CaAuCd [Pnma]
functional: r²SCAN
average volume per atom: 23.5 Å3/atom

HoTeI [Pmmn]
functional: HSE
remark: 4f levels left out
calculated direct gap Eg^dir: 2.03 eV
calculated Eg (with SOC): 1.76 eV

rutile MgF2 [P42/mnm]
functional: r²SCAN
net spin moment: 0.00 μ_B/atom

VSbO₄ (vanadium antimonate) [Pbcn]
functional: r²SCAN
calculated E_gap: 2.44 eV

Ca₃ZnO [Pm3̄m]
functional: r2SCAN+rVV10
net spin moment: 0.00 μ_B/atom

Sc₂TiPt₃ [Immm]
functional: r2SCAN+rVV10
E_f: -1.21 eV per atom

V₃PdCu(001) surface [P4/nmm]
functional: r²SCAN
remark: on the Cu side of (001), next to Cu
energy barrier for dissociating gaseous H₂O on the surface (r²SCAN): 0.33 eV
r2SCAN activation energy for dissociation of adsorbed H₂O: 0.89 eV
r2SCAN transition-state energy for H₂O dissociation: 0.326 eV
dissociative chemisorption energy of H₂O with fragments on neighbouring sites at the r²SCAN level: -0.65 eV

Hf₄NbN₄(001) surface [I4/m]
functional: r²SCAN
remark: on (001), nearest to Hf
r2SCAN activation energy for dissociation of adsorbed NH₃: 0.89 eV
r2SCAN transition-state energy for NH₃ dissociation: -0.1 eV